DFT results

compound & symmetry & case & method & remark & result \\
\hline
the aqueous cleavage of the In-O bond of In(OH)F(H2O)-OIn(OH)2(H2O) (a cluster model of In2O3) by H2O2 (keeping its O-O bond) & - & 3 further explicit waters, etchant at 1 mol/L, a path on which the metal first binds the new group & LC-ωPBE-D3(BJ)/SMD//B3LYP-D4 & this method missed its lab check; the metal has fewer neighbors than in many solids, so may react far more easily than its film; the metal may hold too few waters; ωB97M-V's barriers on metals are below measured ones; forms with a further bridge, which can be much lower, were left out & overall free-energy barrier ΔG‡ (25 °C, largest climb from the reactants or any earlier minimum) 51.9 kJ/mol; log10(k_Eyring/s⁻¹) per bond at 25 °C with 1 mol/L etchant 3.7 \\
wurtzite ZnO & P63mc & Pb on Zn's site, charge 0, atom: O with 3 Zn at 1.96 Å and 1 Pb at 2.35 Å, 2.4 Å from the defect & PBEsol ΔSCF on r2SCAN geometries & such values missed their lab check & ΔBE(O 1s) vs. defect-free bulk -0.46 eV \\
dipolar dissociation (DD) channel e⁻ + HfCl(NH2) → Cl⁻ + [Hf(NH2)]⁺ + e⁻ (gas phase) & - & - & CCSD(T)//ωB97X-D3(BJ) & not checked against measurements; the spin-orbit correction may lower a closed shell slightly too much & thermodynamic threshold energy at 0 K 8.03 eV \\
SiCl3N(CH3)2 adsorbed on Si-terminated t-MoSi2(112) & - & - & RPBE//rev-vdW-DF2 & the same calculation in rev-vdW-DF2 missed its lab check & adsorption energy, with more negative values meaning stronger binding 0.36 eV; formation energy relative to CH4(g), NH3(g), SiH4(g), HCl(g) and H2(g) 0.17 eV \\
IrCuB & Fdd2 & r2SCAN-relaxed structure, c < a < b & r²SCAN & - & ballistic-limit conductance per cross-sectional area, current crossing the (111) plane 0.206 ×10¹⁵ S/m² \\
gaseous ZrCl(OMe)⁺ & - & doublet, cation of: chloro(methoxo)zirconium & ωB97X-D3(BJ) & - & stockholder (Hirshfeld) charge on Zr 1.08 e; stockholder (Hirshfeld) charge on Cl -0.09 e; net Hirshfeld charge on the methoxide ligand 0.00 e; Hirshfeld spin population on the Zr atom 0.98; Hirshfeld spin population on the Cl atom 0.01; integrated spin density on the MeO moiety (Hirshfeld partitioning) 0.01 \\
Nd-doped wurtzite AlN with Nd on 25% of cation sites & - & zero external stress, single Al36Nd12N48 SQS cell, lowest-lying free (unconstrained) switching path found, 48-f.u. cell & HSE06 on r2SCAN+rVV10 geometries & not checked against measurements & energy barrier for polarization reversal 50.3 meV per formula unit \\
H-covered GaN(0001)-2×2 with N adatoms & - & neutral B atom on Ga's site, 1.05 nm² cell & r2SCAN+rVV10 & - & mean length of the B atom's bonds to the host (in the top atomic layer (a covered site)) 1.63 Å; mean B–host bond length d_avg at a site in the third atomic layer 1.65 Å; mean length of the B atom's bonds to the host (in the fifth atomic layer) 1.66 Å \\
clean RuAl(110) slab & - & Cl atom (in Cl3Hf; bonded to Hf, and to Ru of the surface) of reacted HfCl4 (split into Cl3Hf (on Al and Ru) and Cl (on Al and Ru)), θ = 1.00 nm⁻² & r2SCAN ΔSCF on r2SCAN+rVV10 geometries & its lab check passed, but had no case like this; other products may be lower & Cl 2p3/2 BE (vs. EF, one-point calibration to experiment) 198.90 eV \\
HfZrO4 & P-1 & Si interstitial defect (Si(i)), ordered phase of the alloy & HSE06 & a lower state may be missing; the host's gap may be too narrow; this method missed its lab check & transition level ε(2+/4+) measured from the VBM 3.59 eV; transition level ε(2+/4+) measured down from the CBM 1.86 eV; transition level ε(0/2+) measured from the VBM 4.36 eV; transition level ε(0/2+) measured down from the CBM 1.09 eV \\
amorphous Al2O3 surface at a coverage of 7.2 OH per nm² & - & C atom (bonded to H, O and C) of intact adsorbed benzaldehyde, θ = 0.90 nm⁻² & r2SCAN+rVV10 & one small patch, and a learned potential made the glass; the surface is metastable, as it has a lower form & internuclear distance of the carbon-hydrogen bond 1.10 Å; internuclear distance of the carbon-oxygen bond 1.24 Å; d_C-C 1.44 Å; z − z(top heavy atom of the adsorbate-free surface) 0.1 Å \\
cyclo[CH(SiCl2)CHCHCHCH](a) → Cp(a) + SiCl2(a) step on a NiSi2(111) slab with Si termination & - & - & rev-vdW-DF2 & a much lower path may exist & r(Si···C) of the scissile bond in the transition structure 2.33 Å; absolute value of the transition-state imaginary frequency, frozen slab 145 cm-1; transition-state net Bader charge of the adsorbate -0.47 e; zero-point energy correction to the forward activation energy -0.06 eV \\
amorphous In-Ga-Zn-O (In:Ga:Zn = 1:3:2) & - & Zn atom (bonded to 4 O; 3.59 Å from the defect) at an O vacancy holding one H (charge -1; as H on metal; the missing O was bonded to 3 Ga; nearest metals Ga at 1.6 Å, Ga at 1.8 Å, Ga at 2.1 Å, Ga at 3.4 Å and Ga at 3.6 Å) & r²SCAN & not checked against measurements; a learned potential made the glass; metals trap two of the electrons, and in HSE06 such forms are almost never as stable as charge +1; without the cell's charged background, about 0.2 eV higher per unit of positive charge; with the core hole its sign may differ & Zn 1s binding energy shift in the initial-state approximation, relative to the Zn mean in the pristine film -0.04 eV; initial-state chemical shift of the Zn 1s XPS binding energy from the same atom's defect-free value 0.00 eV \\
gaseous InMe(PH3) & - & name: methyl(phosphine)indium & ωB97M-V without VV10//ωB97X-D3(BJ) & - & dipole moment μ 1.72 D \\
polar orthorhombic HfO2 doped with 12.5% Ce (cation-site basis), dopant-ordered by filling adjacent cation planes perpendicular to the Pca2_1 c axis in turn & - & no applied stress, Hf28Ce4O64 supercell, polarization reversed uniformly by way of the tetragonal phase & HSE06 on r2SCAN+rVV10 geometries & - & theoretical band gap (at the transition state) 4.0 eV \\
IrO2 & P42/mnm & interstitial H, most stable site, H next to 1 O, H taken from H2 gas & RPBE on rescaled r2SCAN geometries & not checked against measurements & E_sol (no ZPE) 0.27 eV; solution energy including r2SCAN zero-point energy 0.46 eV \\